{"formula": "InAlN2", "sg": "P-4m2", "xc": "HSE06@PBE", "theoretical band gap [eV]": 2.25, "experimental value": "Al0.5In0.5N (alloy, wurtzite, P63mc): optical gap = 2.56 eV (film, sputtered on sapphire, degenerate n-type 10^20-10^21 cm-3, Burstein-Moss shifted)"}
{"formula": "SrMg2InSn", "sg": "I4mm", "case": "+1.8% shear strain between [110] and [001]", "xc": "MS1", "theoretical band gap [eV]": 0.00}
{"formula": "W3MoC4", "sg": "Amm2", "xc": "HSE12s+SOC", "theoretical band gap [eV]": 0.00}
{"formula": "Ta2CuAl", "sg": "I4/mmm", "xc": "SOGGA", "theoretical band gap [eV]": 0.00}
{"formula": "LiScSn2O6", "sg": "R3", "xc": "HSE06", "theoretical band gap [eV]": 4.36}
{"formula": "Ta2Ru2CN", "sg": "Pm", "xc": "HSE06", "theoretical band gap [eV]": 0.00}
{"formula": "TiCr5", "sg": "C2/m", "case": "-2.4% biaxial strain in the (010) plane", "xc": "LDA", "theoretical band gap [eV]": 0.00}
{"formula": "HgS", "sg": "P42/mnm", "xc": "HSEsol", "theoretical band gap [eV]": 0.41, "experimental value": "HgS (cinnabar (alpha), P3121): band gap = 2.1 eV (direct)"}